First-principles data

r2SCAN run on Ta6Ni7Sn7 in R3, No. 146 finished: crystallographic density Dx = 10.61 g/cm^3, formation energy with respect to competing phases = 29 meV/atom, cohesive energy of the solid = 5.37 eV per atom, DOS at the Fermi level = 0.38 per eV per atom